DFT results

r2SCAN+rVV10 run on Zn-Ti co-doped h-BN-like GaN (8.33% Zn, 8.33% Ti of cation sites), constrained to be planar, epitaxially strained to the (0001) plane of the wurtzite phase at 0% biaxial strain, single Ga40Zn4Ti4N48 SQS finished: effective coordination number around N = 3.1, mean N bond length = 1.861 Å